Calculated properties

Compound, Space group, Functional, Remark, top zone-centre optical mode [cm-1]
FeV₂, Fddd, PET-OMat-S (machine-learned potential), without LO-TO splitting, 312
Sc3YAl2N6, P-3m1, r2SCAN, without LO-TO splitting, 721